Simulation summary

Calculations on a Ga vacancy near the interface of amorphous SiO2 on amorphous InGaZnO4 (model 2) (2.4 Å into the amorphous InGaZnO4 from interface 1) with DFT-r2SCAN (remark: one site in one model; the glass itself may hold the carrier; the defect moves or rebonds away from this site; includes a wider rearrangement of the stack; the same calculation in HSE06 missed its lab check) yield a (+1/-1) charge transition level above the VBM of amorphous InGaZnO4 of 0.93 eV and a (-1/-3) charge transition level above the VBM of amorphous InGaZnO4 of 0.97 eV. With HISS, we obtain for an O-vacancy defect with SH added, near the a-Al2O3/a-InGaZnO4 heterointerface (0.2 Å into the amorphous InGaZnO4 from interface 1) (remark: one site in one model; a metastable level in HSE06; the glass itself may hold the carrier; the passivant doesn't stay bonded at the defect; the same calculation in HSE06 missed its lab check) a (+3/+2) charge transition level above the VBM of amorphous InGaZnO4 of 3.22 eV.